Compound	Space group	Method	Remark	Highest zone-center phonon frequency [cm-1]
trigonal magnesium iridium antimonide (Mg₂Ir₃Sb)	#164	PET-MAD-S 1.6 (machine-learned potential)	without LO-TO splitting	325